First-principles data

According to r2SCAN on r2SCAN+rVV10 geometries, a Cl atom (bonded to Al of the surface; Cl-surface Al 2.13 Å) of reacted SiH2Cl2 (split into SiH2 (on O) and 2 × Cl (on Al)) on clean α-Al2O3(0001) surface (0.73 nm⁻² coverage) (remark: other products may be lower) has a ground-state q_Bader(Cl) of -0.82 e, a Bader charge of Cl with the core hole (hole charge included) of 0.03 e and an increase in the adsorbate's Bader electron population with the core hole (an overestimate of the charge transfer) of 0.14.

At the r2SCAN+rVV10 level, Rh adatom on free-standing 1L 1H-WS2 with one top-face S atom exchanged for O (adsorbed from above, 81-atom sheet supercell) shows a HOMO energy relative to the vacuum level on the atom's side of -5.01 eV and a LUMO energy relative to the vacuum level on the atom's side of -4.36 eV.

According to r2SCAN with half a core hole, a random O atom in In-Ga-Zn oxide (amorphous, 1:1:2 metal atomic ratio) (in the absence of defects) (remark: such values missed their lab check; a learned potential made the glass) has a mean of 32 site-resolved O K-edge NEXAFS onsets (threshold of 0.25 Mb, spectra broadened by 1 eV and calibrated to the experimental peak of ZnO) of 532.03 eV, an oxygen K-edge X-ray absorption threshold, lowest of 32 sites, taken where the cross section reaches 0.25 Mb with 1 eV broadening and calibration against the measured peak of ZnO of 531.17 eV, an oxygen K-edge X-ray absorption threshold, highest of 32 sites, taken where the cross section reaches 0.25 Mb with 1 eV broadening and calibration against the measured peak of ZnO of 532.82 eV, a 1σ spread in the O K-edge onset energy across 32 sites of 0.43 eV, an onset energy of oxygen K-shell absorption (0.25 Mb crossing, 1 eV spectral broadening, calibrated with the measured ZnO peak, average of the 3 atoms with bonds to 2 Ga and 1 Zn) of 532.67 eV and an onset energy of oxygen K-shell absorption (0.25 Mb crossing, 1 eV spectral broadening, calibrated with the measured ZnO peak, average of the 4 atoms with bonds to 1 Ga and 2 Zn) of 532.32 eV.

At the ωB97M-V//ωB97X-D3(BJ) level, the fragmentation of gaseous PO(OH)2⁺ to P(OH)2⁺ and a neutral O atom (remark: not checked against measurements) shows an energy of dissociation at 0 K of 4.33 eV.

According to r2SCAN-D4//PBE0-D3(BJ), the gas-phase reaction Ir(OAc)3 → Ir(OAc)2 + OAc (remark: not checked against measurements) has a bond dissociation enthalpy at 298 K of 307.7 kJ/mol.

At the optB88-vdW//r2SCAN+rVV10 level, the reaction O-H* + Hf(MeCp)2Me(OMe) → O-Hf(MeCp)2Me* + MeOH (Hf(MeCp)2Me(OMe) = methoxo(methyl)bis(methylcyclopentadienyl)hafnium) at a full inhibitor layer of butanethiol (bound by BuSH + OH* → C4H9S* + H2O; 3.3 per nm²) on amorphous HfO2 with 6.7 OH per nm² (1.19 nm² cell) (remark: not checked against measurements; a surface atom is drawn up, over an unknown barrier; an unconfirmed saddle; one patch of a glass that a learned potential made) shows a transition-state energy referenced to the reactants at infinite separation of 0.49 eV, an activation barrier from the adsorbed state of 1.81 eV and a TS energy on the inhibited surface relative to that on the uninhibited surface, each at its best site of 1.26 eV.

According to HSE06 ΔSCF, a C atom (bonded to 1 C at 1.73 Å and 4 Si at 1.88 to 1.92 Å; 2.7 Å from the defect's centre; 1.4 Å into the 4H-SiC from the interface at the Si face (0001) of 4H-SiC) at interstitial H (charge +1; 0.6 Å into the amorphous SiO2 from the interface at the Si face (0001) of 4H-SiC) in a stack of SiO2/4H-SiC structure with polar interfaces (remark: atoms' shifts narrowly missed their lab check; one small model of the interface) has a C 1s core-level shift relative to the mean binding energy inside defect-free 4H-SiC of 1.50 eV.

At the r2SCAN ΔSCF on HSE06 geometries level, an Al atom (bonded to 1 H at 1.60 Å and 3 N at 1.91 to 1.92 Å; 0.7 Å into the Al0.25Ga0.75N from the interface at the metal face (0001) of Al0.25Ga0.75N) in a stack of Si3N4/Al0.25Ga0.75N (polar faces) (remark: atoms' shifts narrowly missed their lab check; one small model of the interface; the frozen core made Al's shifts 12% off in test molecules) shows an Al 2p XPS peak shift toward higher binding energy from the average position inside the Al0.25Ga0.75N of -0.29 eV.

According to ωB97M-V//ωB97X-D3(BJ), the gas-phase dissociative electron attachment e⁻ + ZrF4(SMe2) → ZrF3(SMe2)⁻ + F (remark: not checked against measurements; a ground state's spin is unsure) has a thermochemical reaction threshold ΔE(0 K) of 6.27 eV.

At the HSE06 level, the point defect Cl_Si in diamond cubic Si (ground-state structure at each charge state q) (remark: the spin is unsure) shows a ΔE^f (q = +1, E_F = E_v, hydrostatic, ΔV/V_0 = -1.5%) of 99 meV, a ΔE^f (q = +1, E_F = E_v, hydrostatic, ΔV/V_0 = +1.5%) of -102 meV, a formation energy shift for q = +1 at E_F = E_V under -2% in-plane biaxial strain on (001), energetically preferred orientation of 87 meV, a formation energy shift for q = +1 at E_F = E_V under +2% in-plane biaxial strain on (001), energetically preferred orientation of -96 meV, a strain-induced shift in formation energy for the lowest-energy defect orientation, uniaxial stress along [110], -1% strain, q = +1, E_F = E_VBM of 56 meV and a strain-induced shift in formation energy for the lowest-energy defect orientation, uniaxial stress along [110], +1% strain, q = +1, E_F = E_VBM of -20 meV.

At the TASK level, an O vacancy near the interface of amorphous HfO2 on amorphous In2O3 (2.4 Å into the amorphous In2O3 from interface 1, at a site bonded to 4 In) (remark: one site in one model; shallow levels aren't counted; a lower structure may be missing) shows a lowest-formation-energy charge state across the whole amorphous In2O3 band gap of 2 e.

At the HSE06 on r2SCAN geometries level, an In atom (neighbours O at 2.02, 2.13, 2.16, 2.18 and 2.20 Å; H at 2.09 Å; nearest metal Zn at 2.88 Å; 2.09 Å from the defect) at an O vacancy holding two H (charge +1; as two H on metals; the missing O was bonded to 1 In, 1 Ga and 1 Zn; nearest metals Zn at 1.7 Å, Ga at 2.0 Å, In at 2.3 Å, Ga at 2.8 Å and Zn at 3.6 Å) in amorphous In-Ga-Zn oxide (In:Ga:Zn = 2:1:1) (remark: a learned potential made the glass; the structure isn't a minimum in HSE06; this method's Ga and In couplings were 30 to 70% too small in two measured radicals; the isotropic part lacks core polarization; this form is never the stable one in HSE06) shows an A_iso(¹¹⁵In) of -75.3 MHz, a ¹¹⁵In A-tensor principal value (smallest by absolute value) of -57.4 MHz, an intermediate-magnitude principal value of the ¹¹⁵In hyperfine tensor of -82.6 MHz and a principal hyperfine parameter A_ii of ¹¹⁵In (largest in magnitude) of -85.7 MHz.

At the r2SCAN level, an O atom (of a hydroxyl; neighbours Ga at 2.02 Å (which has 5 O), In at 2.06 Å (5 O); H at 0.981 Å; 0.98 Å from the defect) at interstitial H (charge +1; as a hydroxyl; nearest metals Ga at 2.5 Å, Ga at 2.6 Å, Zn at 2.6 Å, In at 2.7 Å and Ga at 2.9 Å) in amorphous InGaZnO4 with a low mass density of 5.24 g cm⁻³ (remark: such values missed their lab check; a learned potential made the glass; the sign means little, as η is near 1) shows a ¹⁷O quadrupole coupling C_Q (eQV_zz/h) of -5.30 MHz and a η_Q of 0.92.

At the HSE06 level, (Mg, Si)-codoped w-Al0.75Sc0.25N with Mg on 2.08% and Si on 2.08% of cation sites (cell and ions relaxed to zero stress, single Al34Sc12SiMgN48 SQS cell) shows a static dielectric constant perpendicular to c at fixed strain of 8.92 and an ε_33^S (static) of 11.80.

According to transition-state theory on ωB97M-V//r2SCAN+rVV10, the reaction SiH4(g) + H* → SiH3* + H2(g) (exchange with a surface group; the molecule's H atom bonds to the surface group's H atom, and the rest of the molecule stays on the surface) at a surface P atom on H-covered GaP(001)-2×2 (one H per dimer, 1.18 nm² cell) (remark: not checked against measurements) has a lg(r/s⁻¹) per free surface site, gas → TS, 1 Torr, 400 °C of -8.7, a lg(r/s⁻¹) per free surface site, gas → TS, 1 Torr, 550 °C of -6.5, a lg(r/s⁻¹) per free surface site, gas → TS, 1 Torr, 700 °C of -5.0, a lg(k/s⁻¹), adsorbed state → TS, at 400 °C of -2.0, a lg(k/s⁻¹), adsorbed state → TS, at 550 °C of 0.4 and a lg(k/s⁻¹), adsorbed state → TS, at 700 °C of 2.1.

At the rev-vdW-DF2 level, B2H6/TiN(111) (Ti-terminated, clean) (coverage 1.08 per nm², reacted: split into 2 × BH2 (on Ti) and 2 × H (on Ti), 4 B-H bonds opened) (remark: may include a change of the slab's magnetic state) shows a d_min(B_ads-Ti_surf) of 2.10 Å.

According to scalar-relativistic CCSD(T), an isolated Tc⁰–I⁰ atom pair (lowest-energy state found, classical scattering from the repulsive branch, as a function of c.m. collision energy) (remark: not checked against measurements) has a σ_MT(E = 100 eV) of 5.57 Å², a σ_MT(E = 300 eV) of 3.56 Å², a σ_MT(E = 1000 eV) of 1.95 Å² and a σ_MT(E = 3000 eV) of 1.06 Å².

According to r2SCAN, Mg diffusion by exchange with a vacancy in NiSi (space group Pnma) (Si sublattice, paired with V_Si, lattice parameters b < a < c) (remark: not checked against measurements) has a vacancy–solute binding energy, positive for attraction of -0.01 eV.

According to PBE0-D3(BJ)//ωB97X-D3(BJ), the gas-phase electron-impact dissociative ionization e + TaO(OH)2 → Ta(OH)2⁺ + O + 2e (remark: not checked against measurements; a ground state's spin is unsure) has a thermochemical reaction threshold ΔE(0 K) of 14.66 eV.

At the r2SCAN+rVV10 level, the polar Pca2₁ phase of Hf0.5Zr0.5O2 with 6.25 cat.% Sc and compensating vacancies on 1.56% of O sites (cell and ions relaxed to zero stress, single Hf15Zr15Sc2O63 SQS cell) shows an average Bader charge of Sc of 2.12 e, an average Bader charge of Hf of 2.73 e, an average Bader charge of Zr of 2.69 e and an average Bader charge of O of -1.36 e.

According to ωB97M-V/SMD//B3LYP-D4 with no outer waters, [WO2(C3H3O4)2(H2O)] in water (distorted octahedral, singlet, ligand bound by 3 carboxyl O, protonated at carboxyl O ×2; ligand, in any protonation state: malonate) has a lowest tungsten–carboxyl oxygen Wiberg bond order of 0.25, a highest W–O(carboxyl) Wiberg bond order of 0.62, a WBI_min(W–O_oxo) of 1.72, a maximum W–O(oxo) Wiberg bond index (WBI) of 1.74 and a WBI for the W–O_water bond of 0.22.

According to r2SCAN+rVV10, one Ne atom in amorphous SiO2 (densified) (at one supercell's bottleneck, ringed by 7 Si and 7 O atoms and centred 2.06 Å from the nearest atom of the empty host, with a closest Ne–O contact of 2.30 Å) (remark: the glass is a bond-switching model) has a hopping distance for the barrier crossing of 4.9 Å, a largest shift in position of a glass atom from before to after the hop of 0.3 Å, an energy barrier for that single jump from its higher-energy side at coarser settings of 0.36 eV and an energy barrier for that single jump from its lower-energy side at coarser settings of 0.97 eV.

At the HSE06 level, Ru on In's site in bixbyite In2O3 (space group Ia-3) (on the 8a site with 6 O neighbours at a mean 2.18 Å) shows a ZPL energy for hole capture by the +1 charge state of 1.33 eV, a Franck–Condon relaxation energy on hole trapping by the +1 charge state of 0.71 eV, a ⟨ħω⟩ (h⁺ capture, initial q = +1) of 66 meV, a S (Huang–Rhys, lower bound) for h⁺ capture at q = +1 of 10.8, a classical hole capture barrier (q = +1) of 0.13 eV and an emission maximum assuming radiative hole capture by a center of charge +1 of 0.62 eV.

According to r2SCAN, C (space group Fd-3m) (equitriaxial tensile stress state) has an energy change ΔE from the unstrained state at 12% average linear strain of 747.8 meV atom⁻¹, an energy change ΔE from the unstrained state at 14% average linear strain of 966.9 meV atom⁻¹, an energy change ΔE from the unstrained state at 16% average linear strain of 1199.7 meV atom⁻¹, an energy change ΔE from the unstrained state at 18% average linear strain of 1442.7 meV atom⁻¹, an energy change ΔE from the unstrained state at 20% average linear strain of 1692.5 meV atom⁻¹ and an energy change ΔE from the unstrained state at 22% average linear strain of 1946.0 meV atom⁻¹.